Computed values

transition-state theory on RPBE-D3(0) on r²SCAN+rVV10 geometries predicts that one Ar atom on free-standing graphene with a six-atom hole (one ring) whose 6 rim atoms each carry one H (remark: not checked against measurements; rough, by a factor of ten or more; no tunnelling) has a log10 of the rate of crossing the barrier through the sheet in s⁻¹ (per opening, from the gas at 1 bar, 25 °C) of -28.9 and a log10 of the rate of crossing the barrier through the sheet in s⁻¹ (per opening, from the gas at 1 bar, 400 °C) of -9.5. transition-state theory on HSE06-D3(BJ) on r²SCAN+rVV10 geometries gives one N2 molecule on free-standing monolayer h-BN with a ten-atom hole (two fused rings) whose 8 rim atoms each carry one H (the relaxed defect's two sides differ, and one is called the upper) (remark: not checked against measurements; rough, by a factor of ten or more; no tunnelling) a log10 of the rate of crossing the barrier through the sheet in s⁻¹ (per opening, from the gas at 1 bar, 25 °C) of 0.6 and a log10 of the rate of crossing the barrier through the sheet in s⁻¹ (per opening, from the gas at 1 bar, 400 °C) of 4.0. transition-state theory on r²SCAN+rVV10 predicts that one P atom on free-standing pristine monolayer h-BN (remark: not checked against measurements; bonds of the sheet break open; the guest pulls one of the sheet's atoms from its place; the atom probably desorbs more easily than it passes; assumes that the spin changes freely; rough, by a factor of ten or more; no tunnelling) has a log10 of the rate of crossing the barrier through the sheet in s⁻¹ (from where it lands, 25 °C) of -90.0, a log10 of the prefactor for crossing the barrier through the sheet in s⁻¹ (from where it lands, 25 °C) of 9.7, a log10 of the rate of crossing the barrier through the sheet in s⁻¹ (from where it lands, 400 °C) of -34.2 and a log10 of the prefactor for crossing the barrier through the sheet in s⁻¹ (from where it lands, 400 °C) of 9.9. transition-state theory on r²SCAN+rVV10 predicts that one CH4 molecule on free-standing graphene with a six-atom hole (one ring) whose 6 rim atoms each carry one H (remark: not checked against measurements; rough, by a factor of ten or more; no tunnelling) has a log10 of the rate of crossing the barrier through the sheet in s⁻¹ (per opening, from the gas at 1 bar, 25 °C) of -44.2, a log10 of the prefactor for crossing the barrier through the sheet in s⁻¹ (per opening, from the gas at 1 bar, 25 °C) of 2.3, a log10 of the rate of crossing the barrier through the sheet in s⁻¹ (per opening, from the gas at 1 bar, 400 °C) of -17.0 and a log10 of the prefactor for crossing the barrier through the sheet in s⁻¹ (per opening, from the gas at 1 bar, 400 °C) of 3.6.